First-principles data

| Compound | Space group | System | Functional | Remark | Result |
|---|---|---|---|---|---|
| Zn3V2O8 | Cmce | Au substituting for Zn (site 2 of 2), 1 in 6 | r2SCAN+D3(BJ)-ATM | - | substitution energy 4.84 eV |
| Ni4Ti(110) slab | I4/m, No. 87 | 4.0 Å thick | HSE06 | - | calculated band-gap energy 0.00 eV |
| BaPdZn2 | R3m, No. 160 | Ga substitutional on Zn (GaZn) (site 2 of 2), site fraction 1/16 | LDA | doubtful: it includes the strain energy of another functional's geometry | substitution energy -0.38 eV |
| Al2CuISe3 | Cm, No. 8 | - | PET-OMat-S+D3(BJ) (machine-learned potential) | - | V/N 24.6 Å³ per atom |